* Na₃Tm₂InSe₆ (#12), v_Tm: r²SCAN+rVV10 with HSE06 band edges (remark: further charges may be stable; 4f levels left out) E(2−/3−) - E_VBM 1.22 eV, E_CBM - E(2−/3−) 0.99 eV
* PdBaTeO₆ (P312), Ho-for-Pd substitution: DFT-HSE06 (remark: further charges may be stable; 4f levels left out) E(0/−) - E_VBM 0.67 eV, E_CBM - E(0/−) 2.64 eV
* BiSbTe₃ (#160), Te_Sb: DFT-HSE06 (remark: further charges may be stable) E(+/−) - E_VBM 0.41 eV, E_CBM - E(+/−) 0.23 eV
* BaAl₄S₇ (#31), Mg_Al, at (0.25, 0.18, 0.42) on the 4b Wyckoff position: r²SCAN with HSE06 band edges (remark: further charges may be stable) E(0/−) - E_VBM 0.78 eV, E_CBM - E(0/−) 3.37 eV